Computed values

formula  symmetry  functional  remark  E$_{f}$ [eV/atom]
InGaAsSb  Pm  PBEsol+D3(BJ)  doubtful: it includes the strain energy of another functional's geometry  -0.1